r2SCAN predicts that Cm₃Pd₂Ga₅Al₄ (space group Immm, orthorhombic) has a mean atomic volume of 18.7 Å³/atom.